Computed values

* O vacancy near the interface of SiO2 on Si0.5Ge0.5(001) strained to Si, d = 0.7 Å from interface 2 into a-SiO2, local coordination 2 × Si: HSE (remark: one site in one model; one charge is only metastable; this method missed its lab check; includes rebonding) vertical level above valence band of Si0.5Ge0.5 (charge +1 to 0) 0.72 eV, relaxation energy after the vertical transition (charge +1 to 0) 2.74 eV, mass-weighted displacement ΔQ between the charge states (+1/0) 11.3 amu^½ Å
* V_Si near the fully strained Si0.5Ge0.5/Si(001) heterointerface, z = 3.5 Å into Si0.5Ge0.5, with z = 0 at interface 1, site surrounded by 2 Ge and 2 Si nearest neighbours: HSE (remark: one site in one model; this method missed its lab check) vertical level above valence band of Si0.5Ge0.5 (charge 0 to -1) 0.52 eV, relaxation energy after the vertical transition (charge 0 to -1) 0.15 eV, vertical level above valence band of Si0.5Ge0.5 (charge -1 to 0) 0.21 eV, relaxation energy after the vertical transition (charge -1 to 0) 0.15 eV, mass-weighted displacement ΔQ between the charge states (0/-1) 2.9 amu^½ Å